compound	space group	system	method	remark	result
amorphous GeS2	-	one CH4 molecule, at one cell's bottleneck, centred 2.02 Å from the nearest atom of the undisturbed glass, closest contact H to S 2.69 Å	r2SCAN+rVV10	a learned potential made the glass; the top is approximate, as no saddle converged	site-to-site jump distance across the barrier 4.6 angstrom; maximum net displacement of a glass atom in the jump over the barrier 0.5 angstrom; single-hop migration barrier from the shallower site (coarser settings) 0.41 eV; energy barrier for that single jump from its lower-energy side at coarser settings 0.72 eV
(2×1)-reconstructed silicon (100) surface with one fluorine atom bonded to each dimer atom	-	one impact of a neutral 75 eV Ar atom, incident along the normal, aimed at a point 0.1 Å from the highest atom, which is F, on a line that passes 0.11 Å from F 1.5 Å above the top and 0.60 Å from Si at the top, slab at 0 K, depths below the host's highest atom, negative above it	r2SCAN molecular dynamics	one trajectory, not a mean	kinetic energy of the projectile at t = 0.7 fs 75.01 eV; kinetic energy of the projectile at t = 4.1 fs 74.85 eV; kinetic energy of the projectile at t = 7.5 fs 72.78 eV; kinetic energy of the projectile at t = 11.1 fs 58.15 eV; kinetic energy of the projectile at t = 14.5 fs 27.63 eV; kinetic energy of the projectile at t = 16.4 fs 14.68 eV
the gas-phase dissociative ionization e⁻ + TeH(NEt2) → TeH⁺ + NEt2 + 2 e⁻	-	-	CCSD(T)//ωB97X-D3(BJ)	not checked against measurements	thermochemical threshold at 0 K 10.67 eV
SiH4(ads) → SiH3(ads) + H(ads) on Ru(0001) at a F precoverage of 11.8 nm⁻²	-	1.02 nm² cell	harmonic transition-state theory on rev-vdW-DF2	this method missed its lab check on clean surfaces' barriers; an adsorbed state may be short-lived; the barrier may be too high, as the path starts above the reactants' lowest state; the layer rearranges into a higher form than its reference, and a lower one may exist; a lower path, on which other bonds change too, may exist; the barrier may be too low, as DFT didn't follow the whole path	log10 of the reverse rate constant in s⁻¹ at 300 °C, per site at unit coverages 4.7
rutile TiO2	P4_2/mnm	Tc replacing Ti, charge +1, spin 1, about C2 symmetry, nucleus: O with 1 Tc at 1.85 Å and 2 Ti at 2.08 Å, 1.85 Å from the atom with the most spin	r2SCAN on HSE06 geometries	in a test radical the isotropic part was over 25% off the all-electron value	¹⁷O hyperfine coupling (A_xx + A_yy + A_zz)/3 -2.33 MHz; anisotropic ¹⁷O hyperfine coupling constant b (A∥ = a + 2b) -6.73 MHz
hydroxylated hexagonal La2O3(0001), with 10.0 OH per nm²	-	surface O atom (bonded to 5 La; 3.3 Å below the adsorbate-free surface's top heavy atom) beside reacted Cl2 (split into 2 × Cl (on La)), coverage 0.83 per nm²	r2SCAN ΔSCF on r2SCAN+rVV10 geometries	its lab check passed, but had no case like this; one of several forms of this termination; the surface is metastable, as it has a lower form; other products may be lower; a little less sure, as it converged slowly	O 1s binding energy (referenced to the vacuum level of the adsorbate-free surface, calibrated to one measured line) 531.77 eV
wurtzite GaN	P63mc	As on N's site next to Ca on Ga's site, charge 0, spin 1/2, about C3v symmetry, nucleus: Ga with 4 N at 1.92 to 2.02 Å, 5.06 Å from the atom with the most spin, mean of 3 alike	HSE	the isotropic part lacks core polarization	⁶⁹Ga principal hyperfine coupling constant (smallest in magnitude) -2.63 MHz; intermediate-magnitude principal value of the ⁶⁹Ga hyperfine tensor -5.50 MHz; largest-magnitude principal value of the ⁶⁹Ga hyperfine tensor -5.58 MHz
rutile MgF2	-	Fe interstitial	HSE	-	distance between Fe and its nearest neighbor F in the +3 charge state 1.88 angstrom; distance between Fe and its nearest neighbor F in the +2 charge state 1.87 angstrom; distance between Fe and its nearest neighbor F in the +1 charge state 2.02 angstrom
HfSiO4	I4_1/amd	Al–Ti defect pair (Al_Si–Ti_Hf), charge 0, spin 1/2, about Cs symmetry, nucleus: Si with 4 O at 1.61 to 1.64 Å, 3.88 Å from the atom with the most spin	DD-PBE0 on HSE06 geometries	-	net spin within the atom's Voronoi cell 0.000 electrons
wurtzite ZnO	P63mc	Cu on Zn's site next to Ga on Zn's site, charge +1, spin 1/2, about C1 symmetry	r2SCAN on HSE06 geometries	-	net unpaired spin on all copper atoms combined 0.68 electrons; net unpaired spin on all gallium atoms combined 0.00 electrons; net unpaired spin on all oxygen atoms combined 0.30 electrons; net unpaired spin on all zinc atoms combined 0.02 electrons
single Ni atom adsorbed on W(211)	-	-	transition-state theory on RPBE with PBEsol's prefactor	the same calculation in r2SCAN+rVV10 missed its lab check on barriers	rate constant k_hop(25 °C) per path, easiest direction 150000 s⁻¹; rate constant k_hop(100 °C) per path, easiest direction 4.4e+06 s⁻¹; rate constant k_hop(250 °C) per path, easiest direction 2.1e+08 s⁻¹; rate constant k_hop(400 °C) per path, easiest direction 1.8e+09 s⁻¹
heavily doped InGaZnO4 (R3m) in which 1.4×10²¹ lanthanum atoms per cm³ replace 11.1% of the zinc atoms	-	crystal with Ga and Zn in separate layers, periodic array of neutral dopants, at the undoped r2SCAN lattice, no spin-orbit coupling	LAK on r2SCAN geometries	not checked against measurements	height of the Fermi level above the conduction band bottom in the undoped crystal with the same free-electron density and a uniform neutralising background 1.312 eV